Calculated properties

| Formula | Symmetry | System | Functional | Remark | Result |
|---|---|---|---|---|---|
| HfCoSi | I4/mmm | - | DFT (LDA) | - | DOS near E_F (about ±0.2 eV) 0.650 states/eV per atom |
| Cu₂Ge | P4/nmm, #129 | neutral v_Cu defect (12-fold site), supercell size: 24 atoms, chemical potential limit: Cu-rich | DFT-HSE06 | doubtful: it includes the strain energy of another functional's geometry | defect formation enthalpy ΔH_f 0.74 eV |
| YScTe₃ (010) surface | P2₁/m, #11 | film thickness 8.4 Å | DFT-r2SCAN | - | surface energy γ 0.54 J m-2 |
| SrAg₂Te₂ | I4/mmm, #139 | - | BEEF-vdW | - | average volume per atom 29.1 Å3/atom |
| RhBO₃ | R-3c, #167 | Ru_Rh defect, 1 out of 8 | DD-r2SCANH | - | computed largest spacing between adjacent energy levels near the Fermi level 1.989 eV; computed gap between the highest occupied and lowest unoccupied levels 1.989 eV; total spin magnetic moment of the cell 1 Bohr magnetons; largest atomic spin magnetic moment 0.853 Bohr magnetons |
| SrY2O4 | Cmcm | - | DFT-r2SCAN | - | unit cell dimension a 3.363 angstrom; lattice parameter b 11.15 angstrom; unit-cell parameter c 11.10 angstrom |
| TiAg₂Al | - | (110) slab, roughly 8 Å in thickness, outermost Ti sites occupied by W | DFT-r2SCAN | - | E_vac − E_F 4.45 eV |
| GaAl2N3 | I-4m2 | - | DFT-r2SCAN | - | unit cell dimension a 3.123 angstrom; unit-cell parameter c 13.21 angstrom |
| LaLuW₂O₈ | C2, #5 | - | WC | doubtful: it includes the strain energy of another functional's geometry | ΔH_mix relative to LuWO₄ (C2/c) and LaWO₄ (C2/c) 16.02 meV atom⁻¹ |
| RbLiZnO₂ | C2/m, #12 | - | HSE03 | - | computed bandgap 3.58 eV |
| Y₃Ag₂In | P4/mmm, #123 | - | SevenNet-l3i5 (machine-learned potential) | - | elastic stiffness coefficient c44 27.48 GPa; ν_VRH 0.358; speed of sound (longitudinal, polycrystalline) 3.676 km/s; aggregate shear-wave velocity V_S 1.729 km/s; Debye temperature from elastic constants 197.5 K |
| Ta₂RuAl₃ (10-10) surface | P6₃/mmc, #194 | film thickness 8.8 Å | r2SCAN+SOC | - | E_vac − E_F 4.09 eV |